Computed values

Crystal	System	Method	Hf–C distance (bond broken in the reaction) [Å]	Mayer bond order (MBO) of the Hf–C bond cleaved during the reaction	Si–H distance (bond broken in the reaction) [Å]	Mayer bond order (MBO) of the Si–H bond cleaved during the reaction	Separation of the hafnium and hydrogen atoms between which the reaction forms a bond [Å]	Mayer bond order of the Hf–H bond formed in the reaction
product complex of the gas-phase reaction Hf(N(CH3)2)3Cp + SiH(NH2)3 → HfH(N(CH3)2)3 + Si(NH2)3(cyclo[CHCHCHCHCH])	singlet; second reactant: a molecular model of a hydride on nitride; surface modeled: silicon nitride	ωB97X-D3(BJ)	4.42	0.00	3.74	0.00	1.90	1.00